Computed values

We ran MACE-MPA-0 (machine-learned potential) on TiNb2Co4Ge4 [Imm2] and found that its cell volume per atom is 14 Å3/atom.